Calculated properties

ωB97M-V/SMD//B3LYP-D4 with no outer waters run on [Co(C2H3O2)(OH)(H2O)4]+ in water, octahedral, singlet, ligand bound by 1 carboxyl O; ligand, in any protonation state: acetate finished: Wiberg index of the cobalt–carboxyl oxygen bond = 0.42, Wiberg index for the cobalt–hydroxide bond = 0.60, lowest Co–H2O bond order (Wiberg) = 0.23, largest Wiberg index between cobalt and any aqua ligand = 0.38